According to DFT-r2SCAN, cubic In2O3 (space group Ia-3) in which Mo replaces 3.12% of the In atoms (9.5×10²⁰ cm⁻³) (ordered array of neutral impurities, 6 nearest-neighbor O, pure host's r2SCAN lattice, local symmetry -3, spin-orbit coupling neglected) (remark: not checked against measurements; another form is close in energy, and other methods may prefer it; dopant states pin the Fermi level, so the carrier count is an estimate) has a ΔE_VBM (doped minus undoped, host cores aligned) of -0.031 eV, a VBM spectral weight of 92 %, a percentage contribution of molybdenum to the valence band maximum (VBM) of 0.2 %, a VB edge exchange splitting (minority spin minus majority spin) of 0.012 eV, a doping-induced conduction band edge shift (aligned at the host cores) of 0.063 eV and a retained spectral weight at the conduction band minimum (CBM) of 93 %.
According to DFT-r2SCAN, cubic SrTiO3 (Pm-3m) with Mo at 12.5% of the Ti positions and a dopant density of 2.1 × 10²¹ /cm³ (periodic dopants in the neutral charge state, lattice vectors of the r2SCAN-relaxed undoped host, spin-orbit effects omitted) (remark: not checked against measurements; its carriers are neither clearly free nor bound) has a ΔE_VBM (doped minus undoped, host cores aligned) of -0.121 eV, a VBM spectral weight of 100 %, a percentage contribution of molybdenum to the valence band maximum (VBM) of 0.0 % and a VB edge exchange splitting (minority spin minus majority spin) of 0.006 eV.
At the HSE06 on r²SCAN geometries level, cubic BN (F-43m) with Si at 3.12% of the B positions and a dopant density of 2.7 × 10²¹ /cm³ (periodic dopants in the neutral charge state, lattice vectors of the r2SCAN-relaxed undoped host, spin-orbit effects omitted) (remark: not checked against measurements) shows a ΔE_VBM (doped minus undoped, host cores aligned) of -0.105 eV, a VBM spectral weight of 99 %, a percentage contribution of silicon to the valence band maximum (VBM) of 0.6 %, a doping-induced conduction band edge shift (aligned at the host cores) of -0.390 eV, a retained spectral weight at the conduction band minimum (CBM) of 98 % and a Si contribution to the conduction band minimum of 9.4 %.
At the LAK on r²SCAN geometries level, InAlP2 (P-4m2) with Sn on 12.5% of the Al sites (1.4×10²¹ cm⁻³) (ordered alloy, periodic array of neutral dopants, at the undoped r2SCAN lattice, no spin-orbit coupling) (remark: not checked against measurements) shows a ΔE_VBM (doped minus undoped, host cores aligned) of -0.042 eV, a VBM spectral weight of 97 %, a percentage contribution of tin to the valence band maximum (VBM) of 1.2 %, a VB edge exchange splitting (minority spin minus majority spin) of 0.031 eV, a doping-induced conduction band edge shift (aligned at the host cores) of -0.067 eV and a retained spectral weight at the conduction band minimum (CBM) of 98 %.
According to r²SCAN on r²SCAN+rVV10 geometries, 2H-MoSe2 (P63/mmc) with Re on 4.17% of the Mo sites (6.7×10²⁰ cm⁻³) (bulk layered crystal, periodic array of neutral dopants, at the undoped r2SCAN+rVV10 lattice, no spin-orbit coupling) (remark: not checked against measurements) has a ΔE_VBM (doped minus undoped, host cores aligned) of -0.035 eV, a VBM spectral weight of 99 % and a percentage contribution of rhenium to the valence band maximum (VBM) of 2.2 %.
According to DFT-r2SCAN, Pmc21 MgZnO2 doped with 1.3×10^21 cm^-3 Mo on Mg sites (6.25% substitution) (ordered alloy, periodic array of neutral dopants, at the undoped r2SCAN lattice, site symmetry 1, no spin-orbit coupling) (remark: not checked against measurements; another form is close in energy, and other methods may prefer it) has a ΔE_VBM (doped minus undoped, host cores aligned) of -0.064 eV, a VBM spectral weight of 90 %, a percentage contribution of molybdenum to the valence band maximum (VBM) of 0.5 %, a VB edge exchange splitting (minority spin minus majority spin) of 0.021 eV, a doping-induced conduction band edge shift (aligned at the host cores) of -0.134 eV and a retained spectral weight at the conduction band minimum (CBM) of 78 %.
At the TASK on r²SCAN geometries level, Pb-doped InGaZnO4 (R3m, 6.25% of Ga sites, 7.7×10²⁰ cm⁻³) (gallium and zinc occupying different crystal layers, neutral dopant superlattice, r2SCAN cell parameters of the undoped host, SOC excluded) (remark: not checked against measurements) shows a ΔE_VBM (doped minus undoped, host cores aligned) of 0.017 eV, a VBM spectral weight of 97 %, a percentage contribution of lead to the valence band maximum (VBM) of 0.0 % and a VB edge exchange splitting (minority spin minus majority spin) of 0.013 eV.
According to TASK on r²SCAN geometries, N-substituted Si3Ge (P-4m2, 0.521% of Si atoms replaced, dopant density 1.9×10²⁰ cm⁻³) (ordered alloy, periodic charge-neutral dopants, site bordering 4 Si, lattice of the undoped alloy from r2SCAN, site point group m, no spin-orbit coupling) (remark: not checked against measurements) has a ΔE_VBM (doped minus undoped, host cores aligned) of -0.004 eV, a VBM spectral weight of 92 %, a percentage contribution of nitrogen to the valence band maximum (VBM) of 0.5 %, a VB edge exchange splitting (minority spin minus majority spin) of -0.015 eV, a doping-induced conduction band edge shift (aligned at the host cores) of 0.006 eV and a retained spectral weight at the conduction band minimum (CBM) of 99 %.
At the HSE06 on r²SCAN geometries level, Mo-doped Zn2SnO4 (P4122), 25% Mo_Sn, 3.1×10²¹ cm⁻³ (periodic dopants in the neutral charge state, lattice vectors of the r2SCAN-relaxed undoped host, spin-orbit effects omitted) (remark: not checked against measurements) shows a ΔE_VBM (doped minus undoped, host cores aligned) of -0.010 eV, a VBM spectral weight of 94 %, a percentage contribution of molybdenum to the valence band maximum (VBM) of 0.5 %, a VB edge exchange splitting (minority spin minus majority spin) of 0.034 eV, a doping-induced conduction band edge shift (aligned at the host cores) of 0.298 eV and a retained spectral weight at the conduction band minimum (CBM) of 89 %.
At the TASK on r²SCAN geometries level, GaSb (F-43m) with Se on 3.12% of the Sb sites (5.5×10²⁰ cm⁻³) (periodic array of neutral dopants, at the undoped r2SCAN+rVV10 lattice, no spin-orbit coupling) (remark: not checked against measurements) shows a ΔE_VBM (doped minus undoped, host cores aligned) of -0.082 eV, a VBM spectral weight of 97 %, a percentage contribution of selenium to the valence band maximum (VBM) of 1.2 %, a doping-induced conduction band edge shift (aligned at the host cores) of -0.144 eV, a retained spectral weight at the conduction band minimum (CBM) of 96 % and a Se contribution to the conduction band minimum of 2.6 %.
According to HSE06 on r²SCAN geometries, 4H-SiC (space group P6₃mc) in which Se replaces 6.25% of the Si atoms (3.0×10²¹ cm⁻³) (dopants: neutral and periodic, site: quasi-cubic, neighbors: 4 C, lattice: undoped r2SCAN, site symmetry: m, SOC: off) (remark: not checked against measurements; another form is close in energy, and other methods may prefer it) has a ΔE_VBM (doped minus undoped, host cores aligned) of -0.051 eV, a VBM spectral weight of 87 % and a percentage contribution of selenium to the valence band maximum (VBM) of 3.5 %.
According to TASK on r²SCAN+rVV10 geometries, HfS2 (P-3m1) with Nb on 4.17% of the Hf sites (6.2×10²⁰ cm⁻³) (bulk layered crystal, periodic array of neutral dopants, at the undoped r2SCAN+rVV10 lattice, site symmetry 2/m, no spin-orbit coupling) (remark: not checked against measurements; another form is close in energy, and other methods may prefer it) has a ΔE_VBM (doped minus undoped, host cores aligned) of -0.004 eV, a VBM spectral weight of 100 %, a percentage contribution of niobium to the valence band maximum (VBM) of 0.0 % and a VB edge exchange splitting (minority spin minus majority spin) of 0.000 eV.
According to TASK on r²SCAN+rVV10 geometries, 2H-WSe2 (P63/mmc) with Cl on 1.56% of the Se sites (5.0×10²⁰ cm⁻³) (bulk layered crystal, periodic array of neutral dopants, at the undoped r2SCAN+rVV10 lattice, no spin-orbit coupling) (remark: not checked against measurements; its carriers are neither clearly free nor bound) has a ΔE_VBM (doped minus undoped, host cores aligned) of -0.023 eV, a VBM spectral weight of 99 %, a percentage contribution of chlorine to the valence band maximum (VBM) of 0.2 %, a VB edge exchange splitting (minority spin minus majority spin) of 0.021 eV, a doping-induced conduction band edge shift (aligned at the host cores) of -0.054 eV and a retained spectral weight at the conduction band minimum (CBM) of 86 %.
At the LAK on r²SCAN geometries level, ZnO (P63mc) with As on 2.78% of the Zn sites (1.2×10²¹ cm⁻³) (periodic array of neutral dopants, at the undoped r2SCAN lattice, site symmetry m, no spin-orbit coupling) (remark: not checked against measurements; another form is close in energy, and other methods may prefer it) shows a ΔE_VBM (doped minus undoped, host cores aligned) of -0.001 eV, a VBM spectral weight of 81 %, a percentage contribution of arsenic to the valence band maximum (VBM) of 0.1 %, a doping-induced conduction band edge shift (aligned at the host cores) of 0.260 eV, a retained spectral weight at the conduction band minimum (CBM) of 79 % and an As contribution to the conduction band minimum of 5.9 %.
At the LAK on r²SCAN geometries level, GaAlAs2 (P-4m2) with Mg on 6.25% of the Al sites (6.8×10²⁰ cm⁻³) (ordered alloy, periodic array of neutral dopants, at the undoped r2SCAN lattice, no spin-orbit coupling) (remark: not checked against measurements) shows a ΔE_VBM (doped minus undoped, host cores aligned) of 0.072 eV, a VBM spectral weight of 97 %, a percentage contribution of magnesium to the valence band maximum (VBM) of 0.6 %, a doping-induced conduction band edge shift (aligned at the host cores) of 0.038 eV, a retained spectral weight at the conduction band minimum (CBM) of 98 % and a Mg contribution to the conduction band minimum of 0.1 %.
According to TASK on r²SCAN geometries, α-phase Ga2O3 (space group R-3c) with 3.12% of the Ga atoms replaced by W (1.3×10²¹ cm⁻³) (neutral-dopant supercell, cell held at the pristine r2SCAN lattice, point symmetry 3 at the site, spin-orbit coupling omitted) (remark: not checked against measurements) has a ΔE_VBM (doped minus undoped, host cores aligned) of -0.034 eV, a VBM spectral weight of 96 %, a percentage contribution of tungsten to the valence band maximum (VBM) of 0.1 %, a VB edge exchange splitting (minority spin minus majority spin) of 0.009 eV, a doping-induced conduction band edge shift (aligned at the host cores) of 0.079 eV and a retained spectral weight at the conduction band minimum (CBM) of 97 %.
According to LAK on r²SCAN geometries, N-site-doped AlN (P63mc, [S]/([S]+[N]) = 6.25%, N_S = 3.0×10²¹ cm⁻³) (periodic dopants in the neutral charge state, lattice vectors of the r2SCAN-relaxed undoped host, spin-orbit effects omitted) (remark: not checked against measurements) has a ΔE_VBM (doped minus undoped, host cores aligned) of -0.066 eV, a VBM spectral weight of 96 %, a percentage contribution of sulfur to the valence band maximum (VBM) of 6.1 %, a VB edge exchange splitting (minority spin minus majority spin) of 0.026 eV, a doping-induced conduction band edge shift (aligned at the host cores) of -0.060 eV and a retained spectral weight at the conduction band minimum (CBM) of 51 %.
At the TASK on r²SCAN+rVV10 geometries level, V-doped 2H-MoTe2 (P63/mmc) with 3.12% of Mo sites substituted (4.1×10²⁰ cm⁻³) (bulk layered structure, periodically repeated neutral impurities, r2SCAN+rVV10 lattice of the pure host, spin-orbit coupling not included) (remark: not checked against measurements) shows a ΔE_VBM (doped minus undoped, host cores aligned) of 0.056 eV, a VBM spectral weight of 91 %, a percentage contribution of vanadium to the valence band maximum (VBM) of 6.5 %, a doping-induced conduction band edge shift (aligned at the host cores) of 0.019 eV, a retained spectral weight at the conduction band minimum (CBM) of 99 % and a V contribution to the conduction band minimum of 2.1 %.
At the DFT-r2SCAN level, selenium-doped BP (F-43m) with a dopant concentration of 6.7×10²⁰ atoms/cm³ (1.56% of the phosphorus replaced) (periodic dopants in the neutral charge state, lattice vectors of the r2SCAN-relaxed undoped host, spin-orbit effects omitted) (remark: not checked against measurements) shows a ΔE_VBM (doped minus undoped, host cores aligned) of -0.035 eV, a VBM spectral weight of 99 %, a percentage contribution of selenium to the valence band maximum (VBM) of 0.6 %, a doping-induced conduction band edge shift (aligned at the host cores) of -0.054 eV, a retained spectral weight at the conduction band minimum (CBM) of 98 % and a Se contribution to the conduction band minimum of 2.2 %.
At the LAK on r²SCAN geometries level, Sn-doped rutile GeO2 (P42/mnm) with 2.08% of the Ge sites substituted (7.5×10²⁰ cm⁻³) (periodic dopants in the neutral charge state, lattice vectors of the r2SCAN-relaxed undoped host, spin-orbit effects omitted) (remark: not checked against measurements) shows a ΔE_VBM (doped minus undoped, host cores aligned) of -0.007 eV, a VBM spectral weight of 99 %, a percentage contribution of tin to the valence band maximum (VBM) of 0.0 %, a doping-induced conduction band edge shift (aligned at the host cores) of 0.045 eV, a retained spectral weight at the conduction band minimum (CBM) of 99 % and a Sn contribution to the conduction band minimum of 1.1 %.
According to LAK on r²SCAN geometries, tin-doped BAs (F-43m) with a dopant concentration of 5.7×10²⁰ atoms/cm³ (1.56% of the boron replaced) (periodic dopants in the neutral charge state, lattice vectors of the r2SCAN-relaxed undoped host, spin-orbit effects omitted) (remark: not checked against measurements) has a ΔE_VBM (doped minus undoped, host cores aligned) of 0.002 eV, a VBM spectral weight of 98 %, a percentage contribution of tin to the valence band maximum (VBM) of 1.7 %, a doping-induced conduction band edge shift (aligned at the host cores) of -0.064 eV, a retained spectral weight at the conduction band minimum (CBM) of 98 % and a Sn contribution to the conduction band minimum of 3.1 %.
According to HSE06 on r²SCAN+rVV10 geometries, Cl-doped 2H-MoS2 (P63/mmc) with 2.08% of S sites substituted (7.7×10²⁰ cm⁻³) (bulk layered material, dopants in the neutral charge state, periodically repeated, pristine-host r2SCAN+rVV10 cell, Cs (m) point symmetry at the dopant site, without SOC) (remark: not checked against measurements; another form is close in energy, and other methods may prefer it) has a ΔE_VBM (doped minus undoped, host cores aligned) of -0.019 eV, a VBM spectral weight of 98 %, a percentage contribution of chlorine to the valence band maximum (VBM) of 0.2 %, a VB edge exchange splitting (minority spin minus majority spin) of 0.025 eV, a doping-induced conduction band edge shift (aligned at the host cores) of -0.032 eV and a retained spectral weight at the conduction band minimum (CBM) of 83 %.
According to HSE06 on r²SCAN geometries, MgZnO2 (Pmc21) with Ga on 12.5% of the Zn sites (2.6×10²¹ cm⁻³) (ordered alloy, periodic array of neutral dopants, at the undoped r2SCAN lattice, no spin-orbit coupling) (remark: not checked against measurements) has a ΔE_VBM (doped minus undoped, host cores aligned) of -0.124 eV, a VBM spectral weight of 90 %, a percentage contribution of gallium to the valence band maximum (VBM) of 0.2 %, a doping-induced conduction band edge shift (aligned at the host cores) of -0.458 eV, a retained spectral weight at the conduction band minimum (CBM) of 98 % and a Ga contribution to the conduction band minimum of 6.6 %.